Computed values

Task: estimate the r2SCAN result for monoclinic YCuSnS3 (yttrium copper tin sulfide) [P2_1/m, monoclinic].
Answer: atomic volume 22.1 Å³/atom

Task: estimate the PBEsol result for tetragonal V$_{4}$MoC$_{4}$ [I4/m, tetragonal] (remark: without LO-TO splitting).
Answer: top zone-centre optical mode 741 cm⁻¹

Task: estimate the HSE06 result for trigonal Sc$_{2}$HfRu$_{2}$ [P-3m1, trigonal].
Answer: calculated energy band gap 0.00 eV

Q: What does SevenNet-l3i5 (machine-learned potential) give for rhombohedral ordered Ti$_{3}$W$_{0.5}$Mo$_{0.5}$C$_{2}$ [R3m, rhombohedral]?
A: The bulk modulus B is 177 GPa.